First-principles data

When CrVF5 in C2/c (element: V) is calculated with r²SCAN+U+V, the average linear-response Hubbard U (r2SCAN) is 5.26 eV and the mean linear-response V (metal–ligand, r2SCAN) is 1.39 eV.
When tetragonal AgFeBr₄ in P4̄2c (element: Fe) is calculated with r²SCAN+U+V, the average linear-response Hubbard U (r2SCAN) is 3.97 eV and the mean linear-response V (metal–ligand, r2SCAN) is -0.15 eV.
We ran r²SCAN+U+V on FeSiN2 in Pna21 (element: Fe) and found that its average linear-response Hubbard U (r2SCAN) is 6.66 eV and its mean linear-response V (metal–ligand, r2SCAN) is 0.78 eV.